First-principles data

* Ca3PtGe3 in No. 12: r2SCAN C_abs/V of a small sphere in water (400–700 nm) 13 μm²/μm³, C_abs/V of a small sphere in water (700–1350 nm) 8.7 μm²/μm³
* ZrRh2Au in No. 123: r2SCAN C_abs/V of a small sphere in water (400–700 nm) 6.6 μm²/μm³, C_abs/V of a small sphere in water (700–1350 nm) 3.8 μm²/μm³
* Rh3P2 in No. 115: r2SCAN C_abs/V of a small sphere in water (400–700 nm) 9.9 μm²/μm³, C_abs/V of a small sphere in water (700–1350 nm) 5.8 μm²/μm³
* BaCuBiAs in P4/nmm: r²SCAN+rVV10 C_abs/V of a small sphere in water (400–700 nm) 25 μm²/μm³, C_abs/V of a small sphere in water (700–1350 nm) 2.1 μm²/μm³
* InSn2Se3 in No. 71: r²SCAN+rVV10 C_abs/V of a small sphere in water (400–700 nm) 9.7 μm²/μm³, C_abs/V of a small sphere in water (700–1350 nm) 4.6 μm²/μm³
* MnIr3Al4 in No. 47: r2SCAN C_abs/V of a small sphere in water (400–700 nm) 16 μm²/μm³, C_abs/V of a small sphere in water (700–1350 nm) 6.3 μm²/μm³
* CaRh5P2 in No. 71: r2SCAN C_abs/V of a small sphere in water (400–700 nm) 16 μm²/μm³, C_abs/V of a small sphere in water (700–1350 nm) 4.5 μm²/μm³
* ScNiAs in No. 186: r2SCAN C_abs/V of a small sphere in water (400–700 nm) 11 μm²/μm³, C_abs/V of a small sphere in water (700–1350 nm) 2.5 μm²/μm³
* Sc2MgNi2 in No. 71: r2SCAN C_abs/V of a small sphere in water (400–700 nm) 17 μm²/μm³, C_abs/V of a small sphere in water (700–1350 nm) 6.4 μm²/μm³
* Ca4Au9Al13 in P-6m2: r2SCAN C_abs/V of a small sphere in water (400–700 nm) 21 μm²/μm³, C_abs/V of a small sphere in water (700–1350 nm) 3.6 μm²/μm³
* NbNi2Ir in No. 63: r2SCAN C_abs/V of a small sphere in water (400–700 nm) 7.3 μm²/μm³, C_abs/V of a small sphere in water (700–1350 nm) 2.2 μm²/μm³
* La2Mg4NiPt in Amm2: r2SCAN C_abs/V of a small sphere in water (400–700 nm) 18 μm²/μm³, C_abs/V of a small sphere in water (700–1350 nm) 5.4 μm²/μm³